First-principles data

## tetragonal As1 Ir1 Zr1 [P4/nmm]
HSE results
electronic density of states near the Fermi level (within about 0.4 eV): 0.420 states/eV per atom

## tetragonal Bi2 Ca5 O2 [P4/mmm], +2.4% (001) biaxial strain
HSE results
relative change in the (001) interplanar spacing: -1.036 %